Simulation summary

* V4C3 (R-3m): r2SCAN meta-GGA electrons per atom (filled shells, V 3d) 3.8, band centre from the Fermi level (filled shells, V 3d) -3.06 eV, electrons per atom (filled shells, C 2p) 3.3, band centre from the Fermi level (filled shells, C 2p) -4.59 eV